[PW91] MgTe2Zn (100) (Pmn2_1, orthorhombic), thickness t = 8.9 Å: electron affinity (EA) = 3.17 eV
[PBE+D3(BJ)] HfS4Zr (P2/m, monoclinic), 2D slab, 2 ML: electron affinity (EA) = 5.33 eV